At the rigid-ion Morse (force field) level, BaSrTi2O6 [P4/mmm] shows a volume per atom of 12.4 Å³/atom.
According to PBE, substitutional Ge on the N site (site 2 of 2) in beta-Si3N4 (on 1 of 16 sublattice sites) (remark: doubtful) has a substitution energy of 7.30 eV.
At the SCAN level, V6Bi3Sb [R3m] (remark: doubtful: it includes the strain energy of another functional's geometry) shows an E_f of 0.03 eV atom⁻¹.
At the LDA level, substitutional In on the Pb site (site 2 of 2) in Pb2ZrTiO6 [P4mm] (on 1 of 8 sublattice sites) (remark: doubtful) shows a net magnetic moment of the simulation cell (spin only) of 0.929 μB and a highest spin moment of any atom of 0.598 μB.
According to PBE+D3(BJ), a 2D slab of TiSeTe [R3m] (2 monolayers) has a cleavage energy of 0.51 J/m2.
Experiment gives ZrO2 (monoclinic, P21/c) a mean surface energy of 1.9 J/m² (surface enthalpy, derived from experimental data). At the LDA level, the (010) face of monoclinic ZrO2 [P2_1/c] (7.9 Å slab) (remark: doubtful: it includes the strain energy of another functional's geometry) shows a surface energy per unit area of 2.63 J/m2.
When bulk MoB2 (hexagonal, P6/mmm) is measured, the band gap is 0 eV (metallic, no gap). At the r2SCAN level, the (11-20) face of AlB2-type MoB2 (4.5 Å slab) shows a calculated band gap of 0.00 eV.
Measurements on GaSe (phase not stated) find an electron affinity of 3.35 eV. According to MS2, a 2D slab of 2H epsilon-GaSe (3 monolayers) has a CBM depth below vacuum of 3.83 eV.
At the HSE06@PBE level, Sn3PtSe2S6 [R-3m] shows a calculated band gap of 1.18 eV.
According to r2SCAN, Si substituting for C in Hf2TiCN2 [P3m1] (1 in 4) has a substitution energy of 3.99 eV.
According to PBE, NbNiAl2 [I-4m2] has an a-axis lattice constant of 3.805 Å, a c-axis lattice parameter of 8.198 Å, a D_calc of 5.751 g/cc, a mean NN distance of 2.691 Å and a closest atom–atom distance of 2.691 Å.
According to r2SCAN, C49 TiSi2 [Cmcm] (under +1.5% of biaxial strain in the (010) plane) has a density of states N(E) averaged over approximately E_F ± 0.4 eV of 0.278 states/eV per atom.
According to LDA, N substituting for O (next to 1 Pd) in Sr2PdO3 [Immm] (1 in 15) (remark: doubtful: it includes the strain energy of another functional's geometry) has a substitution energy of 4.32 eV.
According to HSE06, substitutional Si on the B site in a sheet of AlBN2 (on 1 of 8 sublattice sites) has a CBM depth below vacuum of 1.97 eV.
According to PBEsol, the (001) face of RhCo [C2/m] (3.9 Å slab) has a magnetic moment per atom of 1.33 μB/atom.
According to r2SCAN, substitutional Ge on the Al site in fluorite-type Al2Cu (doped with 6.25% germanium) has a density of states N(E) averaged over approximately E_F ± 0.4 eV of 0.262 states/eV per atom.
At the PBE level, MnCoFe4O8 [F-43m] (remark: doubtful) shows a mean NN distance of 1.947 Å and an average distance from Co to its 4 nearest neighbors of 1.938 Å.
According to PBE+D3, substitutional In on the Sn site in stannite-type Cu2ZnSnSe4 (on 1 of 4 sublattice sites) (remark: doubtful: it includes the strain energy of another functional's geometry) has a substitution energy of -0.41 eV.
At the PBEsol level, the (110) surface of ReTe2 [Pa-3] (6.9 Å film) shows a density of states N(E) averaged over approximately E_F ± 0.2 eV of 1.073 states/eV per atom.
According to r2SCAN, a 2D slab of In5GaTe3Se3 [Cm] (1-layer-thick film) has a CBM depth below vacuum of 3.94 eV.
According to r2SCAN, Ge5Si [Imm2] has a volume per atom of 22.3 Å³/atom.
At the PBEsol level, In2Al2Se3S3 [C2] shows an average distance from S to its 4 nearest neighbors of 2.553 Å and an average distance from Se to its 4 nearest neighbors of 2.633 Å.
At the PBE level, the (010) face of ZrGa2 [Cmmm] (6.5 Å slab) shows a surface energy per unit area of 1.17 J/m2.
At the PBE level, the (001) surface of SiSn [Pmma] (12.1 Å film, hydrogen-capped) shows a valence band maximum below the vacuum level of 4.28 eV.